Computed values

crystal, symmetry, method, D_calc [g/cm^3], E_compound − E_competing phases [meV/atom], cohesive energy (E_coh) [eV/atom], DOS at the Fermi level [per eV per atom]
PbUBr, P4/nmm, r2SCAN+rVV10, 10.06, 204, 4.17, 0.31